First-principles data

* GeSi3O8 in C2, monoclinic, +0.8% [010] uniaxial strain: r2SCAN hole effective mass (harmonic mean over directions) 2.413 m₀, strain energy per atom 0.010 meV atom⁻¹, uniaxial stress (tension positive) 0.413 GPa